First-principles data

compound	symmetry	functional	remark	magnetic moment [μB per atom]
PrAl22O34	P1	r2SCAN	4f moments left out	0.00
Hf8BN7	Fm-3m	r2SCAN	-	0.00
Ba8Zn7Tc(CO3)8F16	Pm	r2SCAN	the magnetic order is undecided	0.05
CdSnBr4	C2/m	r2SCAN+rVV10	-	0.00